{"formula": "gaseous SeCl(NEtMe)", "case": "name: chloro(ethylmethylamido)selenium", "xc": "ωB97M-V without VV10//ωB97X-D3(BJ)", "dipole moment [D]": 2.57}
{"formula": "sodium–manganese neutral-atom pair in isolation", "case": "lowest-lying state found, taken as positive with the positive pole at Mn", "xc": "scalar-relativistic r²SCAN", "dipole moment with the atoms 0.45 Å apart [D]": 2.29, "dipole moment with the atoms 0.5 Å apart [D]": 1.68, "dipole moment with the atoms 0.6 Å apart [D]": 0.59, "dipole moment with the atoms 0.7 Å apart [D]": -0.22, "dipole moment with the atoms 0.8 Å apart [D]": -1.19, "dipole moment with the atoms 0.9 Å apart [D]": -1.94}
{"formula": "gaseous RuBr2(CO)3", "case": "name: dibromotricarbonylruthenium", "xc": "ωB97M-V without VV10//ωB97X-D3(BJ)", "dipole moment [D]": 4.94}
{"formula": "gaseous MoCl5(SMe2)", "case": "name: pentachloro(dimethyl sulfide)molybdenum", "xc": "ωB97M-V without VV10//ωB97X-D3(BJ)", "dipole moment [D]": 5.33}
{"formula": "gaseous Al(C2H5)F2", "xc": "PBE0-D3(BJ)", "electric dipole moment [D]": 2.40, "E_HOMO [eV]": -8.52, "theoretical frontier orbital energy gap [eV]": 7.64, "E_ZPE [kJ/mol]": 183.4, "absolute entropy at 298 K and standard pressure [J/(mol K)]": 346}
{"formula": "gaseous W(SiH2Cl)Cl(CO)5", "xc": "ωB97X-D3(BJ)", "dipole moment [D]": 1.53}
{"formula": "gaseous RuCl2(NH2)", "case": "name: amidodichlororuthenium", "xc": "ωB97M-V without VV10//ωB97X-D3(BJ)", "dipole moment [D]": 4.19}
{"formula": "gaseous Si(NHMe)4", "xc": "PBE0-D3(BJ)", "dipole moment [D]": 0.00, "E_HOMO [eV]": -5.98, "theoretical E_LUMO − E_HOMO [eV]": 5.73, "vibrational zero-point energy [kJ/mol]": 579.1, "S°_298 [J/(mol K)]": 475, "harmonic frequency of the strongest IR band [cm-1]": 3001}
{"formula": "lutetium–gold neutral-atom pair in isolation", "case": "lowest-lying state found, taken as positive with the positive pole at Au", "xc": "scalar-relativistic r²SCAN", "dipole moment with the atoms 1.6 Å apart [D]": 1.00, "dipole moment with the atoms 1.8 Å apart [D]": 0.37, "dipole moment with the atoms 2 Å apart [D]": -0.07, "dipole moment with the atoms 2.2 Å apart [D]": -0.56}
{"formula": "gaseous Hf(C5Me5)(C7H15N2)(Me)2 (C7H15N2 has SMILES CCN=C[N-]C(C)(C)C)", "case": "from the crystal with space group P21/c, 4 formula units per primitive cell, hypothetical packing copied from the Zr analogue, an ordered model of a disordered crystal", "xc": "rev-vdW-DF2", "dipole moment [D]": 2.61, "average Hf–N bond length [angstrom]": 2.269, "average Hf–C bond length [angstrom]": 2.436}
{"formula": "gaseous RuHCl", "case": "name: chlorohydridoruthenium", "xc": "ωB97M-V without VV10//ωB97X-D3(BJ)", "remark": "a ground state's spin is unsure", "dipole moment [D]": 1.77}
{"formula": "gaseous NiCl2", "case": "name: nickel dichloride", "xc": "ωB97M-V without VV10//ωB97X-D3(BJ)", "dipole moment [D]": 0.00}
{"formula": "an isolated pair of neutral Mn and Cd atoms", "case": "lowest electronic state found, positive if the Cd end is positive", "xc": "scalar-relativistic r²SCAN", "dipole moment with the atoms 2.2 Å apart [D]": -0.72, "dipole moment with the atoms 2.4 Å apart [D]": 0.83, "dipole moment with the atoms 2.6 Å apart [D]": 0.64, "dipole moment with the atoms 2.8 Å apart [D]": 0.37, "dipole moment with the atoms 3 Å apart [D]": 0.14}
{"formula": "technetium–iridium neutral-atom pair in isolation", "case": "lowest-lying state found, taken as positive with the positive pole at Ir", "xc": "scalar-relativistic r²SCAN", "dipole moment with the atoms 1.4 Å apart [D]": -0.06, "dipole moment with the atoms 1.5 Å apart [D]": 0.04, "dipole moment with the atoms 1.6 Å apart [D]": 0.03, "dipole moment with the atoms 1.8 Å apart [D]": -0.42, "dipole moment with the atoms 2 Å apart [D]": -1.59}
{"formula": "sodium–arsenic neutral-atom pair in isolation", "case": "lowest-lying state found, taken as positive with the positive pole at As", "xc": "scalar-relativistic r²SCAN", "dipole moment with the atoms 0.2 Å apart [D]": -0.16, "dipole moment with the atoms 0.25 Å apart [D]": -5.09, "dipole moment with the atoms 0.3 Å apart [D]": -3.95, "dipole moment with the atoms 0.35 Å apart [D]": -2.00, "dipole moment with the atoms 0.4 Å apart [D]": -0.09, "dipole moment with the atoms 0.45 Å apart [D]": 0.78}
{"formula": "an isolated pair of neutral Be and Pd atoms", "case": "lowest electronic state found, positive if the Pd end is positive", "xc": "scalar-relativistic r²SCAN", "dipole moment with the atoms 1.5 Å apart [D]": 0.92, "dipole moment with the atoms 1.6 Å apart [D]": 0.85}